Simulation summary

r2SCAN+rVV10 run on Y4Fe4B3C [I4mm, no. 107] finished: DOS within ~0.4 eV of EF = 0.588 states/eV per atom, spin polarisation of the electronic states near the Fermi level = -34.71 %, maximum local spin moment = 1.680 μB, enthalpy of mixing ΔH_mix from the P4/nmm end members YFeB and YFeC = -2.626 meV/atom
DFT (PBEsol) run on VMoSi2Ge2 [Cm, no. 8] finished: DOS within ~0.4 eV of EF = 0.352 states/eV per atom, Hill-averaged shear modulus GH = 144.7 GPa, polycrystalline Young's modulus (Hill) = 342.7 GPa, maximum zone-centre phonon frequency ω_max of the modelled cell = 355.4 cm^-1, enthalpy of mixing ΔH_mix from the C2/m end members VMoSi4 and VMoGe4 = 26.67 meV/atom, Hill-averaged Poisson ratio = 0.184